* cubic KBaBi [F-43m]: r2SCAN meta-GGA electron effective mass 0.21 electron masses
* tetragonal KVF2Cl2 [P4/mmm]: GGA-PBEsol bulk modulus 54 GPa
* cubic Rb2PdCuF6 [Fm-3m]: r2SCAN meta-GGA (remark: doubtful: the cells may be in different spin or electronic states, so their differences needn't come from the stated change) density of states within about 0.2 eV of the Fermi level 0.244 states/eV per atom
* TiNi5Sb [P4/mmm], on the lattice of TiPd5Sb: HSE06 hybrid DFT density of states within about 0.2 eV of the Fermi level 0.357 states/eV per atom
* tetragonal RuSn2 [I4/mcm], (110) plane strained biaxially by -2%: HSE06 hybrid DFT calculated band gap 0.0 eV
* Cu2SiO3 [Cmc21], +0.8% biaxial strain in the (100) plane: rVV10 lowest optical phonon at the zone centre (negative if imaginary) 55.15 cm⁻¹
* monoclinic ordered Cd0.2Hg0.2Zn0.6S0.6Te0.4 [Cm]: MACE-MPA-0+D3(BJ) (machine-learned potential) (remark: without LO-TO splitting) highest zone-center phonon 304 cm⁻¹
* triclinic AgSnCl3 [P1]: WC volume 30 Å³ per atom
* monoclinic Zr2CoNi [P21/m], (001) plane strained biaxially by -0.5%: HSE06 hybrid DFT density of states within about 0.2 eV of the Fermi level 0.632 states/eV per atom, energy relative to the unstrained cell 0.553 meV/atom, mean in-plane stress, positive in tension -0.842 GPa
* monoclinic ordered InAlTe2.5S0.5 [Cm]: HSE06+D3(BJ) volume 29 Å³ per atom
* monoclinic tungsten(V) oxytribromide [C2/m], [100] axis strained uniaxially by +2%: rVV10 volume 26 Å³ per atom
* hexagonal disodium peroxide [P63/mmc], under 3 GPa: LC-ωPBE calculated band gap 10.0 eV
* orthorhombic Co3Al2Ge2 [Immm], (100) plane strained biaxially by -0.5%: GGA-PBEsol volume 13 Å³ per atom
* hexagonal CaAuAs [P-6m2]: GGA-PBEsol (remark: without LO-TO splitting) highest zone-center phonon 193 cm⁻¹
* tetragonal Ga6As5Sb [P-4m2], at the lattice parameters of Al6As5Sb: GW (G0W0@HSE06) calculated band gap 1.3 eV
* rhombohedral Pt3Cu2 [R-3m]: AM05 calculated band gap 0.0 eV